Computed values

We ran PBEsol on Se substituting for F (2-fold site) in PdAgF4 [C2/c] (1 in 16) and found that its density of states within about 0.4 eV of the Fermi level is 0.291 states/eV per atom.